Computed values

| Compound | Space group | System | Functional | V/N [A^3/atom] |
|---|---|---|---|---|
| Y3Mg | Pm-3m, No. 221 | - | DFT-LDA | 27 |
| Ti3In | I4/mmm, No. 139 | +2% uniaxial strain along [001] | HSE06 hybrid DFT | 18 |